Simulation summary

At the r2SCAN+SOC level, TiTaSi4 (F222) shows a ΔHf of -0.5 eV atom⁻¹.
According to r2SCAN+rVV10+SOC, BiSbTe5 (Cm) (-3% uniaxial strain along [010]) has a calculated E_gap of 0.3 eV.
According to HSE06 hybrid DFT, ZnPtZr (P-62m) has a ΔHf of -0.9 eV atom⁻¹.
According to DFT (PBEsol), TiRuZnSn (I-4m2) (remark: without LO-TO splitting) has a highest phonon wavenumber at q = 0 (without LO–TO splitting) of 241 cm^-1.